formula  space group  case  method  calculated band gap E_g [eV]
CO2  P42/mnm  at 1.5 GPa  r2SCAN  7.2